[r2SCAN meta-GGA] Dy4Mg2ZrGeO12 [P-1] (remark: 4f moments left out): magnetic moment per atom = 0.00 μB/atom
[r2SCAN meta-GGA] 2H-gallium(III) antimonide: magnetic moment per atom = 0.00 μB/atom
[r2SCANh] MnV5O12 [Amm2]: magnetic moment per atom = 0.44 μB/atom
[r2SCAN+rVV10] NiSc2RuTe2 [I-42d]: magnetic moment per atom = 0.00 μB/atom
[r2SCAN+rVV10] Ag2ScInTe4 [I-42m]: magnetic moment per atom = 0.00 μB/atom
[r2SCAN meta-GGA] SrTiN2 [P4/nmm]: magnetic moment per atom = 0.00 μB/atom
[r2SCAN+rVV10] Sr4Dy4AgCu2AuTe6Se6 [Pm] (remark: 4f moments left out): magnetic moment per atom = 0.00 μB/atom
[r2SCAN meta-GGA] Cu9Al3Ge [P-42m]: magnetic moment per atom = 0.00 μB/atom
[r2SCAN meta-GGA] BaHfInP3 [Cmcm]: magnetic moment per atom = 0.00 μB/atom
[vdW-DF3-opt2] PaTe3 [P21/m]: magnetic moment per atom = 0.00 μB/atom
[r2SCAN+rVV10] ordered InSe0.25S0.75 [R3m]: magnetic moment per atom = 0.00 μB/atom
[r2SCAN meta-GGA] Hf5Ge3B [P63/mcm]: magnetic moment per atom = 0.00 μB/atom